Ba2CuTeO6 (space group I4/mmm) by r²SCAN+U -> calculated volume deformation potential aV of the bandgap -5.23 eV, bandgap shift per unit pressure 45.9 meV per GPa, calculated direct-gap volume deformation potential aV -5.18 eV, relative increase in magnetic moments upon 1% volume expansion -0.09 %
Na2TlVO4 (space group I-42m, No. 121) by r2SCAN meta-GGA -> calculated volume deformation potential aV of the bandgap 1.02 eV, bandgap shift per unit pressure -21.0 meV per GPa, calculated direct-gap volume deformation potential aV 1.20 eV
CuCd2InS4 (space group I-42m, No. 121) by r2SCAN meta-GGA -> calculated volume deformation potential aV of the bandgap -3.26 eV, bandgap shift per unit pressure 49.2 meV per GPa, calculated direct-gap volume deformation potential aV -3.26 eV